The initial uptake of HfCl4 after the inhibitor 3-hexyne (100 Pa; a layer with a one-molecule gap in each cell wherever it stays) on clean Co(0001) compared with amorphous SiO2 with an OH density of 4.1 nm⁻² (at 10 Pa precursor) was studied in transition-state theory on rev-vdW-DF2//r²SCAN+rVV10 (no better than guessing on published processes) (remark: this method missed its lab check on sticking probabilities; first steps on ideal surfaces, not a film's selectivity; one patch of a glass that a learned potential made; the limits are for a further step that takes 1 s or no time; the slab has a lower form; this approach missed its lab check on selectivity; uptake on Co(0001) is rough), where its lower limit of log_10[R_uptake(Co(0001))/R_uptake(SiO2)] at 150 °C equals -10.3, its lower limit of log_10[R_uptake(Co(0001))/R_uptake(SiO2)] at 250 °C equals -11.1, its lower limit of log_10[R_uptake(Co(0001))/R_uptake(SiO2)] at 350 °C equals -11.3, its upper limit of log10 of the uptake rate on Co(0001) over that on SiO2 at 150 °C equals -0.6, its upper limit of log10 of the uptake rate on Co(0001) over that on SiO2 at 250 °C equals -0.6 and its upper limit of log10 of the uptake rate on Co(0001) over that on SiO2 at 350 °C equals -0.3.